(0001)-oriented Ca₂Sc₂O₅ surface (P3̄m1)
functional: r2SCAN+rVV10
γ_surf: 0.28 J/m2

(110)-oriented La₂NiGa₂ surface (Cmcm), no spin
functional: DFT-r2SCAN
γ_surf: 1.08 J/m2